We ran r2SCAN on SrCu₂GeSe₄ (Ama2) and found that its max. EO coefficient r_ij is 2.88 pm/V, its largest EO figure of merit n³r is 76.8 pm/V and its largest n³r divided by the dielectric constant along the field is 6.13 pm/V.

We ran r2SCAN on Ca₃Lu₄O₉ (R3) and found that its max. EO coefficient r_ij is 1.99 pm/V, its largest EO figure of merit n³r is 14.1 pm/V and its largest n³r divided by the dielectric constant along the field is 0.98 pm/V.

We ran r²SCAN and r²SCAN+rVV10 on AsTeS₂ (P1) and found that its max. EO coefficient r_ij is 10.7 pm/V, its largest EO figure of merit n³r is 327 pm/V and its largest n³r divided by the dielectric constant along the field is 29.8 pm/V.

We ran r2SCAN on SrGa₄O₇ (Pmn2₁) and found that its max. EO coefficient r_ij is 2.39 pm/V, its largest EO figure of merit n³r is 13.5 pm/V and its largest n³r divided by the dielectric constant along the field is 1.17 pm/V.

When RhSi₃P₂ (P1) is calculated with r2SCAN, the max. EO coefficient r_ij is 2.79 pm/V, the largest EO figure of merit n³r is 210 pm/V and the largest n³r divided by the dielectric constant along the field is 9.94 pm/V.

When Ca₁₀V₆O₂₅ (P-6) is calculated with r2SCAN, the max. EO coefficient r_ij is 2.25 pm/V, the largest EO figure of merit n³r is 14.0 pm/V and the largest n³r divided by the dielectric constant along the field is 1.22 pm/V.

We ran r2SCAN on Zn₂Ge₂AsP₃ (C2) and found that its max. EO coefficient r_ij is 3.31 pm/V, its largest EO figure of merit n³r is 124 pm/V and its largest n³r divided by the dielectric constant along the field is 9.68 pm/V.

We ran r2SCAN on LuCuS2 (P3m1) and found that its max. EO coefficient r_ij is 3.21 pm/V, its largest EO figure of merit n³r is 66.1 pm/V and its largest n³r divided by the dielectric constant along the field is 6.54 pm/V.

We ran r2SCAN on beta-mercury tetraborate and found that its max. EO coefficient r_ij is 4.92 pm/V, its largest EO figure of merit n³r is 39.5 pm/V and its largest n³r divided by the dielectric constant along the field is 2.97 pm/V.

We ran r2SCAN on Zn2InSbO6 (R3) and found that its max. EO coefficient r_ij is 2.14 pm/V, its largest EO figure of merit n³r is 19.3 pm/V and its largest n³r divided by the dielectric constant along the field is 1.13 pm/V.

When LiMgAlF6 (P321) is calculated with r2SCAN, the max. EO coefficient r_ij is 0.08 pm/V, the largest EO figure of merit n³r is 0.23 pm/V and the largest n³r divided by the dielectric constant along the field is 0.04 pm/V.

When Hf₃TiO₈ (I-42m) is calculated with r2SCAN, the max. EO coefficient r_ij is 1.20 pm/V, the largest EO figure of merit n³r is 13.1 pm/V and the largest n³r divided by the dielectric constant along the field is 0.42 pm/V.